Simulation summary

RPBE run on GB diffusion of P in fcc Rh, Σ9 (221)[1-10] symmetric tilt boundary (remark: the same calculation in r2SCAN missed its lab check) finished: Em(P_Rh–V_Rh) along [1-10] = 0.54 eV, Em(P_Rh–V_Rh) along [11-4] = 1.26 eV, Em of the P interstitial/interstitialcy along [1-10] = 0.69 eV